Compound & Space group & System & Method & Remark & Energy of formation [eV/atom] \\
\hline
ScHfBi & P4/nmm, no. 129 & - & DFT (PBEsol) & - & -0.5 \\
Na3NiO2 & P42/mnm, no. 136 & FM & mBEEF & doubtful: it includes the strain energy of another functional's geometry & -1.2 \\
LiBa2CuP2 & P-6m2, no. 187 & - & PET-OMat-S (machine-learned potential) & - & -0.8 \\
Ba4Sn2Sb5 & P2/m & - & r²SCAN+SOC & doubtful: it includes the strain energy of another functional's geometry & -0.9 \\
Mg2FePtO6 & R-3, no. 148 & - & DFT (PBEsol) & doubtful & -1.6 \\
In4SiS3 & P2/c, no. 13 & - & HSE06 hybrid DFT & doubtful: it includes the strain energy of another functional's geometry & -0.3 \\
NaCuPS4 & I-4, no. 82 & - & PET-OMat-S (machine-learned potential) & - & -0.4 \\
Co2In & P63/mmc & - & r2SCAN meta-GGA & - & 0.3 \\
Ti4Al3 & P6/mmm, no. 191 & - & DFT (PBEsol) & - & -0.4 \\
Ni5CuSb2 & R-3m & R-3m order with 50% unlike pairs & r2SCAN meta-GGA & - & 0.1 \\
KIn2TiCl6 & R3, no. 146 & - & PET-OMat-S (machine-learned potential) & - & -1.5 \\
PbSn2MgS4 & P2/m, no. 10 & - & DFT (PBEsol) & - & -0.7 \\